CH3CCHCCH3 adsorbed on Al/Cu-terminated θ-CuAl2(101) | rev-vdW-DF2 (remark: the surface itself rearranges) | shortest bond from adsorbate C to surface Al 2.01 Å | shortest bond from adsorbate C to surface Cu 2.13 Å | longest C-C bond length within the adsorbate 1.54 Å